ScCoGe (space group P-62m, hexagonal), (10-10) surface, 5.5 Å thick film / r2SCAN / electronic density of states near the Fermi level (within about 0.2 eV): 0.626 states/eV per atom / spin polarization near the Fermi level: -2.13 % / highest spin moment of any atom: 1.855 μB